Simulation summary

We ran DFT-HSE06 on a B–Mg defect pair (B_Al–Mg_Al) in wurtzite aluminum nitride (charge +1, spin 1, about Cs symmetry, nucleus: Al with 4 N at 1.86 to 1.90 Å, 1.9 Å from the atom with the most spin, mean of 2 alike) (remark: the isotropic part lacks core polarization) and found that its principal ²⁷Al hyperfine coupling of smallest magnitude is -12.2 MHz, its intermediate-magnitude principal component of A(²⁷Al) is -13.7 MHz and its ²⁷Al principal hyperfine constant Aii (largest in magnitude) is -14.9 MHz.